{"formula": "CoCuPt8 intermetallic", "sg": "#65", "xc": "DFT (r2SCAN)", "E_form [eV/atom]": -0.07}
{"formula": "cesium mercury telluride Cs2HgTe", "sg": "#225", "xc": "MS2", "remark": "doubtful: it includes the strain energy of another functional's geometry", "E_form [eV/atom]": -0.76}
{"formula": "ZrAsP", "sg": "#129", "xc": "DFT-PBEsol", "E_form [eV/atom]": -1.00}
{"formula": "potassium silver cadmium sulfide KAgCdS2", "sg": "#13", "xc": "DFT-PBEsol", "E_form [eV/atom]": -0.66}
{"formula": "magnesium tin selenide Mg3SnSe4", "sg": "#121", "xc": "PET-OMAD-S (machine-learned potential)", "E_form [eV/atom]": -0.91}
{"formula": "Hg4S3Te", "sg": "#31", "xc": "DFT (r2SCAN)", "E_form [eV/atom]": -0.21}
{"formula": "BaGa2Po4", "sg": "#97", "xc": "PET-MAD-S 1.6 (machine-learned potential)", "E_form [eV/atom]": -0.72}
{"formula": "lanthanum rhodium germanide LaRh2Ge2", "sg": "#139", "xc": "WC", "E_form [eV/atom]": -0.93}
{"formula": "yttrium palladium phosphide YPdP", "sg": "#216", "xc": "DFT (LDA)", "E_form [eV/atom]": -1.11}
{"formula": "WMoRu3Ir3 intermetallic", "sg": "#38", "xc": "PET-OMAD-S (machine-learned potential)", "E_form [eV/atom]": -0.26}
{"formula": "Ga3Al2P3Sb2", "sg": "#160", "xc": "AM05", "remark": "doubtful: it includes the strain energy of another functional's geometry", "E_form [eV/atom]": -0.24}
{"formula": "Al5PSb4", "sg": "#160", "xc": "DFT (LDA)", "E_form [eV/atom]": -0.24}